Calculations on TiI4 on the Si/Ti-terminated C54 TiSi2(131) surface (a < b < c setting) with detailed balance with unit sticking on rev-vdW-DF2 (remark: this method missed its lab check on binding energies; some starts fell apart, so it may be short-lived) yield a common logarithm of the desorption rate coefficient k_des in s⁻¹ at 200 °C of -24.5, a common logarithm of the desorption rate coefficient k_des in s⁻¹ at 300 °C of -17.2 and a common logarithm of the desorption rate coefficient k_des in s⁻¹ at 400 °C of -12.1. With detailed balance with unit sticking on optB88-vdW//rev-vdW-DF2, we obtain for Mo(321) with adsorbed MoO2 (remark: the same calculation in rev-vdW-DF2 missed its lab check on binding energies) a common logarithm of the desorption rate coefficient k_des in s⁻¹ at 200 °C of -61.1, a common logarithm of the desorption rate coefficient k_des in s⁻¹ at 300 °C of -47.2 and a common logarithm of the desorption rate coefficient k_des in s⁻¹ at 400 °C of -37.5. Calculations on Ru(0001) with adsorbed CFCOH with detailed balance with unit sticking on optB88-vdW//rev-vdW-DF2 (remark: the same calculation in rev-vdW-DF2 missed its lab check on binding energies) yield a common logarithm of the desorption rate coefficient k_des in s⁻¹ at 200 °C of -27.4, a common logarithm of the desorption rate coefficient k_des in s⁻¹ at 300 °C of -19.4 and a common logarithm of the desorption rate coefficient k_des in s⁻¹ at 400 °C of -13.9. With detailed balance with unit sticking on r2SCAN+rVV10//rev-vdW-DF2, we obtain for AlCl3 adsorbed on the Al/Ni-terminated NiAl(110) surface (remark: the same calculation in rev-vdW-DF2 missed its lab check on binding energies) a common logarithm of the desorption rate coefficient k_des in s⁻¹ at 200 °C of -2.4, a common logarithm of the desorption rate coefficient k_des in s⁻¹ at 300 °C of 0.8 and a common logarithm of the desorption rate coefficient k_des in s⁻¹ at 400 °C of 3.0. With detailed balance with unit sticking on RPBE//rev-vdW-DF2, we obtain for atomic Cl adsorbed on Si-terminated hexagonal MoSi2(10-11) (remark: the same calculation in rev-vdW-DF2 missed its lab check on binding energies) a common logarithm of the desorption rate coefficient k_des in s⁻¹ at 200 °C of -17.3, a common logarithm of the desorption rate coefficient k_des in s⁻¹ at 300 °C of -11.7 and a common logarithm of the desorption rate coefficient k_des in s⁻¹ at 400 °C of -7.8. Calculations on AlCl adsorbed on Rh(111) with detailed balance with unit sticking on rev-vdW-DF2 (remark: this method missed its lab check on binding energies) yield a common logarithm of the desorption rate coefficient k_des in s⁻¹ at 200 °C of -19.0, a common logarithm of the desorption rate coefficient k_des in s⁻¹ at 300 °C of -13.0 and a common logarithm of the desorption rate coefficient k_des in s⁻¹ at 400 °C of -8.8. With detailed balance with unit sticking on optB88-vdW//rev-vdW-DF2, we obtain for CO2 adsorbed on the (111) facet of CoSi2 with Si as the terminating layer (remark: the same calculation in rev-vdW-DF2 missed its lab check on binding energies) a common logarithm of the desorption rate coefficient k_des in s⁻¹ at 200 °C of 10.4, a common logarithm of the desorption rate coefficient k_des in s⁻¹ at 300 °C of 11.5 and a common logarithm of the desorption rate coefficient k_des in s⁻¹ at 400 °C of 12.2. With detailed balance with unit sticking on RPBE//rev-vdW-DF2, we obtain for W(110) with adsorbed SiH4 (remark: the same calculation in rev-vdW-DF2 missed its lab check on binding energies) a common logarithm of the desorption rate coefficient k_des in s⁻¹ at 200 °C of -6.2, a common logarithm of the desorption rate coefficient k_des in s⁻¹ at 300 °C of -2.3 and a common logarithm of the desorption rate coefficient k_des in s⁻¹ at 400 °C of 0.4. Calculations on Ir(111) with adsorbed IrCl(CO)3 with detailed balance with unit sticking on r2SCAN+rVV10//rev-vdW-DF2 (remark: the same calculation in rev-vdW-DF2 missed its lab check on binding energies) yield a common logarithm of the desorption rate coefficient k_des in s⁻¹ at 200 °C of -23.2, a common logarithm of the desorption rate coefficient k_des in s⁻¹ at 300 °C of -16.0 and a common logarithm of the desorption rate coefficient k_des in s⁻¹ at 400 °C of -11.0.